SiGe<sub>7</sub> in P-4m2, at 6 GPa / LDA (remark: doubtful: the gap is so narrow that the bands may be inverted) / mean electron mass: 0.25 electron masses